Calculated properties

Calculations on cesium rubidium copper antimonide (Cs4RbCuSb2) (R-3m, #166) with optB88-vdW yield a mixing enthalpy with respect to R-3m Cs5CuSb2 and R-3m Rb5CuSb2 of 16.74 meV atom⁻¹.